Computed values

tetragonal Ca$_2$MgPd$_3$Al$_4$ (P$\bar{4}$m2) | r2SCAN | shortest Pd–Al bond length 2.52 Å | shortest Mg–Al bond length 2.69 Å | shortest Ca–Pd bond length 3.20 Å
orthorhombic Ba$_2$PdCu$_3$ (Fmmm) | r2SCAN | Cu–Cu nearest-neighbor distance 2.47 Å | shortest Pd–Cu bond length 2.58 Å | shortest Ba–Pd bond length 3.35 Å
rhombohedral SrAgIn$_2$ (R3m) | r2SCAN | shortest Ag–In bond length 2.77 Å | shortest Sr–Ag bond length 3.35 Å
Ti2NbBi (P4/mmm) | r2SCAN | shortest Ti–Bi bond length 2.91 Å | shortest Ti–Nb bond length 2.91 Å
rhombohedral Fr$_2$Rb$_2$CdSb$_2$ (R$\bar{3}$m) | r2SCAN+rVV10 | shortest Cd–Sb bond length 2.65 Å | shortest Rb–Sb bond length 3.83 Å | shortest Fr–Sb bond length 3.93 Å
CsC8 (P6222) | r2SCAN | C–C nearest-neighbor distance 1.43 Å | shortest Cs–C bond length 3.32 Å
Y2Mn2B2C (C2/m) | r2SCAN | shortest Mn–C bond length 1.85 Å | shortest Mn–B bond length 2.05 Å | shortest Y–C bond length 2.49 Å
Sr2N2Br (C2/c) | r2SCAN | N–N nearest-neighbor distance 1.32 Å | shortest Sr–N bond length 2.38 Å | shortest Sr–Br bond length 3.20 Å
tetragonal BaZn$_{11}$ (I4$_1$/amd) | r2SCAN | Zn–Zn nearest-neighbor distance 2.59 Å | shortest Ba–Zn bond length 3.36 Å
CaLaCuSi3 (Fmmm) | r2SCAN | shortest Cu–Si bond length 2.29 Å | shortest Ca–Si bond length 3.20 Å | shortest La–Si bond length 3.21 Å
cubic K$_2$Mg$_2$(SO$_4$)$_3$ (P2$_1$3) | r2SCAN | shortest S–O bond length 1.47 Å | shortest Mg–O bond length 2.04 Å | shortest K–O bond length 2.84 Å
monoclinic YbFe(OH)$_2$Cl$_2$ (Cm) | r2SCAN+U+rVV10 | shortest O–H bond length 0.97 Å | shortest Fe–O bond length 2.17 Å | shortest Yb–O bond length 2.26 Å | shortest H–Cl bond length 2.55 Å
rhombohedral RbLuPo$_2$ (R$\bar{3}$m) | r2SCAN+rVV10 | shortest Lu–Po bond length 3.13 Å | shortest Rb–Po bond length 3.67 Å
C2H2AgN7O4 (P212121) | r2SCAN+rVV10 | shortest C–H bond length 1.07 Å | shortest O–N bond length 1.23 Å | N–N nearest-neighbor distance 1.32 Å | shortest Ag–N bond length 2.24 Å
orthorhombic LiBaAs$_2$ (Pnma) | r2SCAN+rVV10 | shortest Li–As bond length 2.53 Å | As–As nearest-neighbor distance 2.62 Å | shortest Ba–As bond length 3.26 Å
hexagonal MnO$_2$ (P6$_3$mc) | r2SCAN+U+rVV10 | shortest Mn–O bond length 1.90 Å
Heusler LuPd$_2$In | r2SCAN | shortest Lu–Pd bond length 2.89 Å | shortest Pd–In bond length 2.89 Å
orthorhombic Y$_2$CuGe$_6$ (Amm2) | r2SCAN | shortest Cu–Ge bond length 2.31 Å | Ge–Ge nearest-neighbor distance 2.46 Å | shortest Y–Ge bond length 2.99 Å
orthorhombic HfZrIr$_2$ (Cmcm) | r2SCAN | shortest Hf–Ir bond length 2.69 Å | shortest Zr–Ir bond length 2.72 Å
tetragonal Cs$_3$AgF$_7$ (P4/mbm) | r2SCAN | shortest Ag–F bond length 1.90 Å | shortest Cs–F bond length 2.92 Å
triclinic C$_{12}$H$_{18}$O$_5$ (P$\bar{1}$) | r2SCAN+rVV10 | shortest H–O bond length 1.01 Å | shortest C–H bond length 1.08 Å | shortest C–O bond length 1.24 Å | C–C nearest-neighbor distance 1.34 Å
LiPu2F8 (C2/m) | r2SCAN | shortest Li–F bond length 2.09 Å | shortest Pu–F bond length 2.32 Å
Cs5BiF2 (Cmcm) | r2SCAN+rVV10 | shortest Cs–F bond length 2.88 Å | shortest Cs–Bi bond length 3.78 Å
trigonal RbBiMnI$_6$ (P312) | r2SCAN+U+rVV10 | shortest Mn–I bond length 2.92 Å | shortest Bi–I bond length 3.08 Å | shortest Rb–I bond length 3.57 Å
hexagonal MgZr$_4$InC$_2$ (P$\bar{6}$m2) | r2SCAN | shortest Zr–C bond length 2.30 Å | shortest Zr–In bond length 3.18 Å | Mg–Mg nearest-neighbor distance 3.35 Å
YMg30VO32 (P4/mmm) | r2SCAN+U | shortest Mg–O bond length 2.05 Å | shortest V–O bond length 2.16 Å | shortest Y–O bond length 2.21 Å
orthorhombic BaSrZnTe$_3$ (Pnma) | r2SCAN+rVV10 | shortest Zn–Te bond length 2.63 Å | shortest Sr–Te bond length 3.39 Å | shortest Ba–Te bond length 3.41 Å
orthorhombic VCoRuRh (Pmmm) | r2SCAN | shortest Co–Ru bond length 2.59 Å | shortest V–Rh bond length 2.59 Å
Fe (Fd-3m) | r2SCAN | Fe–Fe nearest-neighbor distance 2.35 Å
orthorhombic Pd$_8$GaSn$_2$ (Immm) | r2SCAN | shortest Pd–Sn bond length 2.64 Å | shortest Pd–Ga bond length 2.65 Å
Ta3Pt2N (P4132) | r2SCAN | shortest Ta–N bond length 2.20 Å | Pt–Pt nearest-neighbor distance 2.65 Å
monoclinic Rb$_2$BeBr$_4$ (P2$_1$/m) | r2SCAN+rVV10 | shortest Be–Br bond length 2.18 Å | shortest Rb–Br bond length 3.33 Å